Computed values

With WC, we obtain for the (110) HfBaSe3 surface (Cmcm) (10.0 Å film) an ionization potential of 5.15 eV.
Calculations on the (100) surface of InAl4As3Sb2 (C2) (9.4 Å film) with PBEsol yield an ionization potential of 4.99 eV.
Calculations on the (110) CuLa3O6 surface (P2/m) (12.6 Å film) with r2SCAN+D3(BJ)-ATM yield an ionization potential of 5.36 eV.
Calculations on the (11-20) CeBaN2 surface (P6_3/mmc) (7.3 Å film) with HSE06 yield an ionization potential of 2.30 eV.
With PBEsol, we obtain for the (100) NiRb2Br5 surface (I4mm) (7.4 Å film) an ionization potential of 5.91 eV.
With r²SCAN, we obtain for the (100) surface of In2Ga3P4As (Imm2) (8.0 Å film) an ionization potential of 5.34 eV.
With MS1, we obtain for the (11-20) barium nitride hydride surface (P-3m1) (3.9 Å film) an ionization potential of 1.67 eV.
Calculations on a sheet of LuInI6 (C2) (1 layer) with r2SCAN+D3(BJ) yield an ionization potential of 6.70 eV.
With PBEsol+D3(BJ), we obtain for the (010) ordered Cd0.5Hg0.5S surface (Pmc2_1) (21.5 Å film) an ionization potential of 5.87 eV.
With r²SCAN, we obtain for the (001) platinum disulfide surface (Fd-3m) (12.5 Å film) an ionization potential of 5.71 eV.
Calculations on the (11-20) Rb3OI surface (P6_3/mmc) (7.7 Å film) with PBEsol yield an ionization potential of 2.27 eV.
With HSE06, we obtain for the (110) SnAg2Te3 surface (Cmc2_1) (13.5 Å film) an ionization potential of 5.44 eV.
Calculations on the (11-20) HgGeSe surface (P3m1) (9.8 Å film) with WC yield an ionization potential of 4.57 eV.
Calculations on a sheet of Al2S2Se (C2/m) (1 layer) with MGGAC (remark: doubtful) yield an ionization potential of 6.53 eV.
With r²SCAN, we obtain for a two-dimensional (2D) nanosheet of MoCu2Se4 (I-42m) (3 layers) an ionization potential of 5.46 eV.
With HSE12, we obtain for a two-dimensional (2D) nanosheet of ordered Hf0.25Zr0.25Ti0.5Se2 an ionization potential of 5.97 eV.